Calculated properties

(11-20) hexagonal BrHSSr surface in No. 186, 9.3 Å film | r2SCAN meta-GGA | specific surface energy: 0.32 J/m²
hexagonal YSi2 (yttrium silicide) in No. 191, (10-11) facet, 13.1 Å film | r2SCAN meta-GGA | specific surface energy: 0.64 J/m²
(110) tetragonal intermetallic Nb5Mo4 surface in No. 139, 6.8 Å film | SevenNet-l3i5 (machine-learned potential) | specific surface energy: 2.22 J/m²
(100) tetragonal intermetallic SrAu5Zn surface in No. 119, 3.6 Å film | PET-MAD-S 1.6 (machine-learned potential) | specific surface energy: 0.99 J/m²